Computed values

compound  symmetry  system  theory  remark  ²⁷Al CQ [MHz]  ∫(ρ↑ − ρ↓) dV over the atom's Voronoi cell [electrons]
α-Al2O3  R-3c  C on O's site next to Si on Al's site, charge 0, spin 1/2, about C1 symmetry, nucleus: Al with 5 O at 1.87 to 2.05 Å and 1 C at 2.04 Å, 2.04 Å from the atom with the most spin  PBEsol on HSE06 geometries  -  -6.05  0.036
w-aluminum nitride  -  Hf-Si pair (Hf_Al–Si_Al), charge +1, spin 1/2, about C1 symmetry, nucleus: Al with 4 N at 1.87 to 1.90 Å, 3.03 Å from the atom with the most spin  DD-PBE0 on HSE06 geometries  sensitive to the k-mesh  -3.71  0.015